DFT results

At the GGA-PBE level, a (11-20)-oriented surface of rhombohedral Al2PSb in R3m, no. 160 (thickness t = 8.3 Å) shows a surface energy of 0.5 J/m2.